- orthorhombic CaMgN₁₂ (F222): r²SCAN (remark: doubtful: the cell and its end members may not have kept one structure) ΔH_mix relative to CaN₆ (Fddd) and MgN₆ (Fddd) 22.93 meV per atom